Simulation summary

Measurements on MgSiO3 (R-3) find a C44 of 106 GPa (ilmenite, single crystal), a Poisson's ratio of 0.24 (akimotoite), a longitudinal speed of sound of 10.1 km/s (akimotoite), a transverse speed of sound of 5.89 km/s (ilmenite, 298 K, isotropic average from elastic moduli) and a Debye temperature of 943 K (ilmenite, 298 K, from elastic constants, from room-temperature elastic moduli). akimotoite (MgSiO3) [R-3] was studied in DFT (r2SCAN), where its C44 equals 111.7 GPa, its ν (Hill average) equals 0.238, its longitudinal wave speed cL in a polycrystal equals 10.21 km/s, its polycrystalline transverse sound velocity equals 5.987 km/s and its θD^el equals 959.3 K.
CoBi₂O₆ [P3̄1m] was studied in DFT (r2SCAN) (remark: doubtful: two programs disagree under PBEsol), where its near-Fermi-level density of states (DOS, window half-width ≈ 0.2 eV) equals 0.278 states/eV per atom and its spin polarization near the Fermi level equals -94.07 %.
Within DFT (r2SCAN), KInO2 [R3m] is found to have a ΔEf of -1.8 eV per atom.
Within HISS, PdNi2Al [P4/mmm] (-1.5% uniaxial strain along [001], other dimensions held) (remark: doubtful: it relaxed to a cell whose proportions differ from the given one's by over 8%) is found to have a net spin moment of 0.2 Bohr magnetons per atom.
MgAg₂SiSe₄ [Pmn2₁] was studied in DFT (PBEsol) (remark: doubtful), where its low-frequency dielectric constant equals 10.
Cu₂ZnSiS₂Te₂ [C2] was studied in hybrid DFT (HSE06), where its calculated band gap Eg equals 1.8 eV.
SbN2F5 [Immm] was studied in rVV10, where its ΔEf equals -1.7 eV per atom.
Within DFT (PBEsol), K₄ZnSb₂ [R3̄m] (+2% biaxial strain in (101̄0), no Poisson relaxation) is found to have a calculated band gap Eg of 0.8 eV.
Ni₃Zn₃Al [R3̄m] was studied in hybrid DFT (HSE06) (remark: without LO-TO splitting), where its highest phonon wavenumber at q = 0 (without LO–TO splitting) equals 323 cm⁻¹.
CaZrN2 [R-3m] was studied in DFT (r2SCAN), where its C33 equals 350.0 GPa, its C44 equals 117.1 GPa, its ν (Hill average) equals 0.197, its longitudinal wave speed cL in a polycrystal equals 8.447 km/s, its polycrystalline transverse sound velocity equals 5.189 km/s and its θD^el equals 719.0 K.
CsRbCdZn₂O₄ [Cm] was studied in MACE-MPA-0+D3(BJ) (machine-learned potential), where its ΔEf equals -1.4 eV per atom.
Within DFT (r2SCAN), VWCN [Amm2] (on the lattice of NbWCN) is found to have a calculated band gap Eg of 0.0 eV.